| crystal | space group | functional | remark | result |
|---|---|---|---|---|
| wurtzite-stannite Ag₂HgGeS₄ | - | r2SCAN+rVV10 | - | cell volume per atom 22.7 A^3/atom |
| La₅Te₅S₂ | C2/m | r2SCAN+rVV10 | - | ωp,mid/ωp,max (principal values) 0.58; solar absorptance of a flat surface 74 %; daylight transmittance at a film thickness of 10 nm 68 %; −ε′/ε″ (633 nm) 0.00; reflectance R at λ = 633 nm 25 %; difference in reflectivity between polarization directions at a wavelength of 633 nm 1 points |
| ordered Mg₀.₂Zn₀.₈Te | P3m1 | r2SCAN+rVV10 | - | magnetic moment per atom 0.00 Bohr magnetons per atom |
| Cu₂GaBS₄ | I4̄ | r2SCAN | - | calculated band gap 2.20 eV |
| Cu2MnSiS4 | Pmn21 | Boltzmann equation in r2SCAN | without scattering by spins | κph anisotropy ratio (max/min, 300 K, r2SCAN-BTE) 1.25; worst-direction phonon thermal conductivity kph at 300 K (Boltzmann transport, r2SCAN) 4.03 W/(m K); average κL (r2SCAN, 300 K) 4.54 W/(m K) |
| Bi3Se4 | R-3m | optB86b-vdW | - | calculated band gap 0.00 eV |
| B20 CoSi | P213 | r2SCAN | - | cell volume per atom 10.5 A^3/atom |
| BaHf(BO3)2 | R-3c | HSE06 | - | calculated band gap 6.59 eV |